compound; theory; remark; base-10 logarithm of the tunnel current density at breakdown [A/cm²]
0.9-µm-thick Ga2AsP layer doped at 1 × 10¹⁵ cm⁻³; band-to-band tunnelling in the simulated diode, from HSE06-matched PBE bands; an upper limit; -20
1.55-µm-thick AlGaAs2 layer doped at 1 × 10¹⁵ cm⁻³; band-to-band tunnelling in the simulated diode, from HSE06-matched PBE bands; an upper limit; -20